DFT results

According to DFT (r2SCAN), a film, in (11-20) orientation, of NbRuCo (≈8 Å thick, Co → Ni substitution at the outermost Co sites) has a work function of 4.79 eV.

According to vdW-DF2, the (100) surface of D022 TaNi3 (I4/mmm) (3.6 Å film) has a work function of 4.90 eV.

According to hybrid DFT (HSE06), a (1 0 0)-oriented surface of PtCuAl4 (C2/m, No. 12) (film thickness 20.2 Å) has a work function of 4.18 eV.

At the rMS-RPBEl level, a film, in (11-20) orientation, of vanadium monoxide (VO) (≈9 Å thick, O → S substitution at the outermost O sites) (remark: doubtful: the cells may be in different spin or electronic states, so their differences needn't come from the stated change) shows a work function of 4.02 eV.

At the r²SCAN+SOC level, a (1 0 0)-oriented surface of Nb2W2Mo3 (C2/m, No. 12) (film thickness 14.9 Å) shows a work function of 3.87 eV.

At the HSEsol level, the (100) surface of La3Al2Sn2 (Immm) (11.0 Å film) shows a work function of 3.61 eV.

At the DFT (LDA) level, a (0 1 0)-oriented surface of NbFeP (Pnma, No. 62) (film thickness 3.6 Å) (remark: doubtful) shows a work function of 4.46 eV.

According to DFT (PBEsol), a (10-10)-oriented surface of V3Cr3Ge2 (R32, No. 155) (film thickness 9.4 Å) has a work function of 4.27 eV.